DFT results

At the GGA-PBEsol level, Ag_Cu (next to 4 Al, 4 Cu and 3 Ir) in Ir3Cu4Al3 (P-1, no. 2) (1 in 12) shows a ΔE_sub of 0.47 eV.

At the r2SCAN+SOC level, Cu substituting for Mg in MgRh3B (C2) (1 in 6) (remark: doubtful: it includes the strain energy of another functional's geometry) shows a ΔE_sub of 1.38 eV.

At the GGA-PBEsol level, Na_Mo in β-molybdenum diboride (R-3m, no. 166) (1 in 8) shows a ΔE_sub of 3.82 eV.

At the HSE level, P_S in CuAlSSe (Cc, no. 9) (1 in 10) (remark: doubtful: it includes the strain energy of another functional's geometry) shows a ΔE_sub of 2.32 eV.

At the HSE level, La substituting for Sr (15-fold site) in Sr3Ir2Ga4 (C2/m) (1 in 12) shows a ΔE_sub of -0.92 eV.

According to DFT-LDA, Co_Ni in TiNiSb (F-43m, no. 216) (1 in 8) (remark: doubtful: it includes the strain energy of another functional's geometry) has a ΔE_sub of -0.55 eV.

According to r²SCAN, In_Zn (site 1 of 2) in ordered ZnSn0.5Si0.5As2 (I-4, no. 82) (1 in 8) (remark: doubtful) has a ΔE_sub of 1.03 eV.

According to rev-vdW-DF2, Sb_Te in Mo3S3Se2Te (P3m1, no. 156) (1 in 4) (remark: doubtful: it includes the strain energy of another functional's geometry) has a ΔE_sub of 0.81 eV.

According to HSE06+D3(BJ), Hg_Al (next to 1 In and 3 Se) in ordered In0.25Ga0.5Al0.25Se (P3m1, no. 156) (1 in 6) (remark: doubtful: it includes the strain energy of another functional's geometry) has a ΔE_sub of 1.57 eV.

At the r²SCAN level, Bi_Ge in Ag2CdGeS4 (Pmn21, no. 31) (1 in 4) shows a ΔE_sub of 1.58 eV.

At the GGA-PBEsol level, Bi_La in a sheet of LaFI2 (1 in 9) shows a ΔE_sub of 5.37 eV.

According to r²SCAN, W_Nb (site 1 of 4) in Ta2Nb7 (C2/m, no. 12) (1 in 28) has a ΔE_sub of -0.05 eV.

According to PET-MAD-S 1.6 (machine-learned potential), C_N in Ti3ZnN (Cmcm, no. 63) (1 in 6) has a ΔE_sub of 2.03 eV.

According to GGA-PBEsol, C_O (next to 2 V) in cubic hafnium pyrovanadate (Pa-3, no. 205) (1 in 28) has a ΔE_sub of 7.85 eV.

At the SevenNet-0 (machine-learned potential) level, Ge_Ga (8-fold site) in BaGa3Al4 (P4/mmm, no. 123) (1 in 24) shows a ΔE_sub of 0.25 eV.

At the HSE level, Ru substituting for Rh (next to 8 Pt and 4 Rh) in Rh3Pt4Pd (C2/m) (1 in 12) shows a ΔE_sub of -0.02 eV.

At the r²SCAN level, Cd_Si in Nb3Si2 (P4/mbm, no. 127) (1 in 12) shows a ΔE_sub of 2.57 eV.

At the GGA-PBEsol level, Ni substituting for Ir in Sr2CaLaIr (P4/mmm) (1 in 6) shows a ΔE_sub of 0.75 eV.

According to DFT-LDA, Pb_Al (site 3 of 4) in TiCo2Ni3Al4 (P4mm, no. 99) (1 in 16) (remark: doubtful: it includes the strain energy of another functional's geometry) has a ΔE_sub of 3.02 eV.

According to PET-OMat-S (machine-learned potential), Mg substituting for Sc in ScO2 (C2/m) (1 in 8) has a ΔE_sub of 4.05 eV.

According to BEEF-vdW, P_S in La6SbTe3S2 (C2/m, no. 12) (1 in 6) (remark: doubtful: it includes the strain energy of another functional's geometry) has a ΔE_sub of 0.81 eV.

At the PET-OMat-S (machine-learned potential) level, Bi_Mg in MgF2 (magnesium fluoride) (Pbcn, no. 60) (1 in 8) shows a ΔE_sub of 6.59 eV.

At the PET-OMat-S (machine-learned potential) level, Y_Hf in HfCuGe2 (P4/nmm, no. 129) (1 in 8) shows a ΔE_sub of -0.29 eV.

According to r²SCAN, P_S (site 6 of 6) in MgPb3Sn2S6 (P3m1, no. 156) (1 in 18) (remark: doubtful: the cells may differ in a second way, such as a distortion that only some of them made, so their differences needn't come from the stated change) has a ΔE_sub of 1.99 eV.